{"formula": "CdZn2PBr3", "sg": "Pm", "xc": "r2SCAN+rVV10", "density [g/cm³]": 4.52, "energy above competing phases [meV/atom]": 23, "cohesive energy [eV/atom]": 2.54}
{"formula": "PbNb6S8", "sg": "P-3", "xc": "r2SCAN+rVV10", "density [g/cm³]": 6.26, "energy above competing phases [meV/atom]": -8, "cohesive energy [eV/atom]": 5.79, "states at Fermi level [per eV per atom]": 0.15}
{"formula": "SrMgZn4P4", "sg": "P-3m1", "xc": "r2SCAN", "static permittivity": 22.2}
{"formula": "LiBa2AgTe4", "sg": "P-4m2", "xc": "r2SCAN, from the optical spectrum", "plasma energy of the free electrons [eV]": 4.27}
{"formula": "CaZnAsF", "sg": "P4/nmm", "xc": "r2SCAN+rVV10", "volume [Å³ per atom]": 17.1}
{"formula": "NiGaSi", "sg": "F-43m", "xc": "r2SCAN", "density [g/cm³]": 6.26, "energy above competing phases [meV/atom]": 23, "cohesive energy [eV/atom]": 4.41, "states at Fermi level [per eV per atom]": 0.30}
{"formula": "RbNaTiO3", "sg": "C2/c", "case": "gap: G0W0, wavelength: 589, thickness: 500", "xc": "an independent-particle absorption spectrum (r2SCAN+rVV10, shifted to G0W0's gap)", "refractive index at 589 nm": 1.78, "birefringence at 589 nm": 0.088}
{"formula": "TeO2", "sg": "Fdd2", "xc": "r2SCAN", "energy of formation [eV per atom]": -1.04, "experimental value": "TeO2 (P41212): formation enthalpy -77.69 kcal/mol (298 K)"}
{"formula": "ScRh2In", "sg": "P4/mmm", "xc": "r2SCAN", "resistivity at 300 K [μΩ cm]": 15.8}
{"formula": "HfSBr2", "sg": "Immm", "xc": "HSE06", "calculated band gap [eV]": 1.53}
{"formula": "zircon-type ScAsO4", "xc": "r2SCAN+D4", "density [g/cm³]": 4.45}
{"formula": "GaHf2SbTe2", "sg": "P-4m2", "xc": "PBEsol", "phonon-limited resistivity at 300 K along the best direction [μΩ cm]": 29.83, "ratio of the highest to the lowest resistivity by direction": 3.09, "phonon-limited resistivity at 77 K by Ziman's formula [μΩ cm]": 6.73, "rise of the phonon-limited resistivity with temperature at 300 K [% per K]": 0.354, "Drude lifetime of the electrons at 300 K [fs]": 35.1, "plasma energy in PBEsol [eV]": 1.90}
{"formula": "Li2GeTeO6", "sg": "R3", "xc": "HSE06", "net moment [μB per atom]": 0.00}
{"formula": "HoRu2P2", "sg": "I4/mmm", "xc": "r2SCAN", "density [g/cm³]": 9.25, "energy above competing phases [meV/atom]": -24, "states at Fermi level [per eV per atom]": 0.36}
{"formula": "KNa(CN)2", "sg": "R-3m", "xc": "r2SCAN+rVV10", "volume [Å³ per atom]": 18.9}
{"formula": "Nb3B2S2", "sg": "P-6m2", "xc": "r2SCAN", "energy of formation [eV per atom]": -0.94}
{"formula": "LaCdSbO", "sg": "P4/nmm", "xc": "HSE06", "calculated least direct gap [eV]": 1.45}
{"formula": "LiAgMoO4", "sg": "Imma", "xc": "r2SCAN, of the electrons alone", "refractive index": 2.073, "birefringence": 0.198}
{"formula": "CrSeCl", "sg": "Pmmn", "xc": "HSE06", "calculated least direct gap [eV]": 1.27}
{"formula": "cubic Na3SbS4", "xc": "HSE06", "calculated band gap [eV]": 3.11}
{"formula": "SrCaSn2O6", "sg": "Imm2", "xc": "r2SCAN", "mean electron mass [electron masses]": 0.37}
{"formula": "SrCaSi", "sg": "Pnma", "xc": "r2SCAN", "electronic permittivity": 12.17, "lowest optical vibration at Γ [cm⁻¹]": 73, "highest vibration at Γ, with the longitudinal shift [cm⁻¹]": 277}
{"formula": "CsC2O2", "sg": "C2/m", "xc": "r2SCAN+rVV10", "net moment [μB per atom]": 0.00}
{"formula": "CsBaBi6", "sg": "R-3m", "xc": "r2SCAN", "energy of formation [eV per atom]": -0.33}